crystal & space group & case & experiment & functional & remark & enthalpy of formation [eV/atom] \\
\hline
SnNb & R-3m & - & - & PET-OMat-S (machine-learned potential) & - & 0.09 \\
Co7Ir & Fm-3m & - & - & GGA-PBEsol & - & 0.04 \\
TaW2Se4Te2 & P3m1 & - & - & rVV10 & - & -0.31 \\
Sc6ZrSnO2 & Cm & - & - & MS0 & - & -1.39 \\
CuLuCaS3 & Cmcm & - & - & MACE-MPA-0 (machine-learned potential) & - & -1.65 \\
ordered Cs2.5K0.5As & P-6m2 & - & - & r²SCAN & - & -0.42 \\
MnAg2I6 & Fm-3m & - & - & MS1 & - & -0.01 \\
Pb2ZrCaO6 & F-43m & - & - & DFT-LDA & doubtful: it includes the strain energy of another functional's geometry & -2.25 \\
ordered Hf0.5Ti1.5N & P4mm & - & - & r²SCAN & - & -1.33 \\
Pt5Co3 & Cmmm & ferromagnetic & - & GGA-PBEsol & - & -0.06 \\
Sn6AuCu & R-3 & - & - & rSCAN & doubtful: it includes the strain energy of another functional's geometry & 0.09 \\
FeIn2S4 & I-4 & - & - & GGA-PBEsol & - & -0.44 \\
Sn7STe6 & C2/m & - & - & PET-OMAD-S (machine-learned potential) & - & -0.31 \\
ordered Ta0.5Nb1.5CN & P3m1 & - & - & HSE & - & -0.77 \\
HfTi3C3 & Cmcm & - & - & BLYP & doubtful: it includes the strain energy of another functional's geometry & -0.89 \\
AgNb4 & I4/m & - & - & rev-vdW-DF2 & doubtful: it includes the strain energy of another functional's geometry & 0.18 \\
NaCl-type mercuric oxide & - & starting from the halite prototype & HgO (montroydite, Pnma): formation enthalpy = -21.71 kcal/mol, or -0.4707 eV/atom (red form) & r²SCAN & - & -0.24 \\
Zn2Sn5Se3Te4 & Imm2 & - & - & r2SCAN-L & doubtful: it includes the strain energy of another functional's geometry & -0.27 \\
Sn3S3Se2Te & P3m1 & - & - & r2SCAN+D3(BJ) & - & -0.42 \\
Zn2SnCdTe4 & C2/m & - & - & MS-PBEl & doubtful: it includes the strain energy of another functional's geometry & -0.21 \\
CrPdTe4 & P2/m & - & - & vdW-DF-cx & - & -0.21 \\
Ag2SrF8 & I422 & - & - & vdW-DF-cx & - & -1.95 \\
RhNb & Pmma & - & - & r2SCAN+SOC & doubtful: it includes the strain energy of another functional's geometry & -0.45 \\
CuClI & P-1 & - & - & rev-vdW-DF2 & - & -0.54 \\
ZnMnSc6N2 & R32 & - & - & AM05 & doubtful: it includes the strain energy of another functional's geometry & -0.91 \\
Mn4C2PSe & P-6m2 & - & - & r²SCAN & - & -0.16 \\
Sc8Se3 & R-3m & - & - & r2SCAN+rVV10 & - & -0.90 \\
GaTi3C2 MAX phase & - & - & - & r²SCAN & - & -0.97 \\
MnRh2Pt6 & C2/m & - & - & r²SCAN & not the ground state; doubtful & -0.21 \\
FeGeAl & I4mm & - & - & r²SCAN & - & -0.05 \\
ordered Mg0.25Cd0.5Hg0.25S & P3m1 & - & - & HSE & - & -0.81 \\
LiZrNO & Pmmn & - & - & GGA-PBEsol & - & -2.22 \\